First-principles data

With DD-PBE0 on HSE06 geometries, we obtain for Pd on Mg's site in MgO (space group Fm-3m) (charge -1, spin 1/2, about D4h symmetry, nucleus: Mg with 6 O at 2.09 to 2.13 Å, 2.95 Å from the atom with the most spin, mean of 4 alike) a ²⁵Mg quadrupolar coupling constant C_Q of -1.61 MHz and a ∫(ρ↑ − ρ↓) dV over the atom's Voronoi cell of -0.002 electrons.